First-principles data

ordered Mg0.2Cd0.8O (I4/m) / r2SCAN / mean electron effective mass 0.19 m_e
Co2AlB2 (Cmmm) / r2SCAN / bulk modulus 229 GPa